First-principles data

| Compound | Symmetry | Theory | Result |
|---|---|---|---|
| tetragonal TaCoRh₂ | P4/mmm, #123 | r2SCAN meta-GGA | formation enthalpy -0.5 eV/atom |
| orthorhombic TmRhGe | Pnma, #62 | r2SCAN meta-GGA | modulus of rigidity 63.2 GPa; modulus of elasticity 164 GPa; lateral contraction ratio ν 0.30; density 10.6 g/cm^3; K 136 GPa; AU 0.29 |